Task: estimate the rev-vdW-DF2 result for the band of the symmetric Si-H stretch of SiH2 bonded to C and Si (one mode per cell) at the reacting site before the step SiH2CH3* → SiH* + CH4(g) (at two bonded surface atoms (Si-SiH2CH3 and Si-H)) on otherwise H-covered Si(110) (1.3 nm² cell) (remark: not checked against measurements).
Answer: surface-normal component of the infrared intensity per cell 5.3 km/mol

Task: estimate the PBEsol result for the band of the O-H stretch of OH bonded to Hf (the 3rd highest in wavenumber of 3 such; one mode per cell) at the reacting site before the step Hf-O-H* + ZrCl4 → Hf-O-ZrCl3* + HCl (earlier: HfCl4 binds at O-H and loses Cl as HCl, then H2O replaces the grafted group's Cl with OH, releasing HCl (three times)) on Q³ α-cristobalite SiO2(101) surface (4.9 SiOH nm⁻²) (A_cell = 1.6 nm²) (remark: not checked against measurements; rough, from few k-points).
Answer: in-plane IR intensity per cell (x + y) 51 km/mol